r²SCAN ΔSCF on r²SCAN+rVV10 geometries gives a surface Ta atom (bonded to 5 N, and to C of the adsorbate; 0.5 Å below the adsorbate-free surface's top heavy atom; one of 2 alike) beside intact adsorbed Ru(EtCp)2 on bare cubic TaN(100), distorted (coverage 0.65 per nm²) (remark: its lab check passed, but had no case like this; the thin slab distorts; the surface is metastable, as it has a lower form; a lower magnetic state wasn't used; partly dissociated, with a bond stretched by over 18%; the slab is probably too thin, so it may be 0.4 eV off; a bond of the surface opens) a Ta 4f7/2 core-level shift with respect to the substrate line of -0.08 eV, a Ta 4f7/2 CLS in the initial-state approximation, relative to the substrate peak of -0.14 eV and a final-state contribution to the Ta 4f7/2 core-level shift relative to the substrate peak of 0.06 eV.